{"formula": "L10 NiFe", "sg": "#123", "case": "+1% biaxial strain in the (110) plane", "xc": "PET-OMat-S (machine-learned potential)", "energy relative to the unstrained cell [meV/atom]": 1.339, "mean in-plane stress, positive in tension [GPa]": 1.860}
{"formula": "2H-zinc monosulfide", "case": "-1% biaxial strain in the (0001) plane", "xc": "r²SCAN", "energy relative to the unstrained cell [meV/atom]": 2.236, "mean in-plane stress, positive in tension [GPa]": -1.696}
{"formula": "SnGe2Se3", "sg": "#164", "case": "-0.5% biaxial strain in the (0001) plane", "xc": "MACE-MPA-0 (machine-learned potential)", "energy relative to the unstrained cell [meV/atom]": 0.239, "mean in-plane stress, positive in tension [GPa]": -0.319}
{"formula": "BiSbSeTe2", "sg": "#8", "case": "+2% biaxial strain in the (001) plane, other dimensions held", "xc": "PET-MAD-S 1.6+D3(BJ) (machine-learned potential)", "energy relative to the unstrained cell [meV/atom]": 4.797, "mean in-plane stress, positive in tension [GPa]": 1.124}
{"formula": "Ni2Pt2GeSi3", "sg": "#6", "case": "+1.6% uniaxial strain along [010], other dimensions held", "xc": "GGA-PBE", "energy relative to the unstrained cell [meV/atom]": 2.311, "uniaxial stress, positive in tension [GPa]": 3.222}
{"formula": "Ga2TeSe", "sg": "#156", "case": "+1.6% biaxial strain in the (0001) plane, other dimensions held", "xc": "PBE+D3(BJ)", "energy relative to the unstrained cell [meV/atom]": 3.908, "mean in-plane stress, positive in tension [GPa]": 1.529}
{"formula": "MgAgAs-type TiPtGe", "case": "+0.5% biaxial strain in the (111) plane", "xc": "GGA-PBEsol", "energy relative to the unstrained cell [meV/atom]": 0.812, "mean in-plane stress, positive in tension [GPa]": 1.504}
{"formula": "L12 Fe3Ga", "sg": "Pm-3m", "case": "-0.75% biaxial strain in the (001) plane", "xc": "MACE-MPA-0 (machine-learned potential)", "energy relative to the unstrained cell [meV/atom]": 0.352, "mean in-plane stress, positive in tension [GPa]": -0.636}
{"formula": "C15 ZrZn2", "case": "-3% uniaxial strain along [001]", "xc": "PET-OMat-S (machine-learned potential)", "energy relative to the unstrained cell [meV/atom]": 7.106, "uniaxial stress, positive in tension [GPa]": -4.516}
{"formula": "BaAg2TiSe4", "sg": "I222", "case": "-1% biaxial strain in the (010) plane", "xc": "GGA-PBEsol", "energy relative to the unstrained cell [meV/atom]": 0.865, "mean in-plane stress, positive in tension [GPa]": -0.504}
{"formula": "GeSi2O6", "sg": "C222", "case": "-1% biaxial strain in the (001) plane", "xc": "DFT-LDA", "energy relative to the unstrained cell [meV/atom]": 1.149, "mean in-plane stress, positive in tension [GPa]": -1.116}
{"formula": "SnSi9", "sg": "#119", "case": "+1% uniaxial strain along [001], other dimensions held", "xc": "GFN1-xTB (tight binding)", "energy relative to the unstrained cell [meV/atom]": 0.876, "uniaxial stress, positive in tension [GPa]": 1.213}
{"formula": "wurtzite indium mononitride", "sg": "#186", "case": "-0.75% biaxial strain in the (11-20) plane", "xc": "GGA-PBE", "energy relative to the unstrained cell [meV/atom]": 1.145, "mean in-plane stress, positive in tension [GPa]": -1.518}
{"formula": "orthorhombic magnesium germanium nitride", "sg": "#33", "case": "+3% biaxial strain in the (100) plane", "xc": "DFT-LDA", "energy relative to the unstrained cell [meV/atom]": 18.88, "mean in-plane stress, positive in tension [GPa]": 8.659}
{"formula": "ZrAl5C6", "sg": "#12", "case": "+4.5% shear strain between [010] and [001]", "xc": "SevenNet-l3i5 (machine-learned potential)", "energy relative to the unstrained cell [meV/atom]": 5.062, "shear stress [GPa]": 3.357}
{"formula": "NbMoCo4", "sg": "#216", "case": "+3% uniaxial strain along [111]", "xc": "MACE-MPA-0 (machine-learned potential)", "energy relative to the unstrained cell [meV/atom]": 5.184, "uniaxial stress, positive in tension [GPa]": 4.292}
{"formula": "Cu3In2AlO6", "sg": "P-3m1", "case": "-1% biaxial strain in the (10-10) plane", "xc": "SevenNet-l3i5 (machine-learned potential)", "energy relative to the unstrained cell [meV/atom]": 2.254, "mean in-plane stress, positive in tension [GPa]": -2.834}
{"formula": "Pd4Au3Ag2Sn3", "sg": "#164", "case": "+2.4% biaxial strain in the (11-20) plane, other dimensions held", "xc": "PET-OMat-S (machine-learned potential)", "energy relative to the unstrained cell [meV/atom]": 13.44, "mean in-plane stress, positive in tension [GPa]": 4.585}
{"formula": "AlB2-type VB2", "sg": "P6/mmm", "case": "-0.8% uniaxial strain along [1-100]", "xc": "PET-OMat-S (machine-learned potential)", "energy relative to the unstrained cell [meV/atom]": 0.961, "uniaxial stress, positive in tension [GPa]": -4.947}
{"formula": "Pb2Hg2SeTe3", "sg": "#8", "case": "-1.2% uniaxial strain along [010]", "xc": "GGA-PBE", "energy relative to the unstrained cell [meV/atom]": 0.526, "uniaxial stress, positive in tension [GPa]": -0.383}
{"formula": "triiron carbide", "sg": "#62", "case": "-0.8% biaxial strain in the (001) plane", "xc": "PET-OMat-S (machine-learned potential)", "energy relative to the unstrained cell [meV/atom]": 1.334, "mean in-plane stress, positive in tension [GPa]": -2.831}
{"formula": "CdHgMg2Se4", "sg": "Pmm2", "case": "+4.5% shear strain between [010] and [100]", "xc": "GGA-PBE", "energy relative to the unstrained cell [meV/atom]": 1.638, "shear stress [GPa]": 0.410}
{"formula": "MgZnTe2", "sg": "#160", "case": "-1.5% uniaxial strain along [11-20]", "xc": "GGA-PBEsol", "energy relative to the unstrained cell [meV/atom]": 1.070, "uniaxial stress, positive in tension [GPa]": -0.726}
{"formula": "YScInN3", "sg": "P-3m1", "case": "+3% biaxial strain in the (0001) plane, other dimensions held", "xc": "PET-OMAD-S (machine-learned potential)", "energy relative to the unstrained cell [meV/atom]": 28.82, "mean in-plane stress, positive in tension [GPa]": 11.45}
{"formula": "Mg2CdZnO4", "sg": "#12", "case": "+2% biaxial strain in the (100) plane", "xc": "CHGNet 0.3.0 (machine-learned potential)", "energy relative to the unstrained cell [meV/atom]": 4.393, "mean in-plane stress, positive in tension [GPa]": 3.375}
{"formula": "W3MoO12", "sg": "#75", "case": "-2% biaxial strain in the (100) plane", "xc": "GGA-PBEsol", "energy relative to the unstrained cell [meV/atom]": 6.601, "mean in-plane stress, positive in tension [GPa]": -4.193}
{"formula": "Mg2LaTe3F", "sg": "#187", "case": "+2.4% biaxial strain in the (0001) plane", "xc": "PET-MAD-S 1.6 (machine-learned potential)", "energy relative to the unstrained cell [meV/atom]": 12.07, "mean in-plane stress, positive in tension [GPa]": 3.029}
{"formula": "HfZrW2Mo2", "sg": "Imm2", "case": "+1.5% biaxial strain in the (001) plane", "xc": "PET-MAD-S 1.6 (machine-learned potential)", "energy relative to the unstrained cell [meV/atom]": 6.461, "mean in-plane stress, positive in tension [GPa]": 3.740}
{"formula": "Sc3InO6", "sg": "#146", "case": "-3.6% uniaxial strain along [0001]", "xc": "GGA-PBE", "energy relative to the unstrained cell [meV/atom]": 9.352, "uniaxial stress, positive in tension [GPa]": -6.448}
{"formula": "In2AlAs2Sb", "sg": "#44", "case": "+1.5% shear strain between [010] and [001]", "xc": "GGA-PBE", "energy relative to the unstrained cell [meV/atom]": 0.690, "shear stress [GPa]": 0.511}
{"formula": "tetragonal barium metatitanate", "case": "+1% biaxial strain in the (001) plane", "xc": "GGA-PBEsol", "energy relative to the unstrained cell [meV/atom]": 2.208, "mean in-plane stress, positive in tension [GPa]": 2.869}
{"formula": "lanthanum copper oxysulfide", "sg": "#129", "case": "+1.5% biaxial strain in the (110) plane, other dimensions held", "xc": "PET-OMat-S (machine-learned potential)", "energy relative to the unstrained cell [meV/atom]": 4.196, "mean in-plane stress, positive in tension [GPa]": 2.556}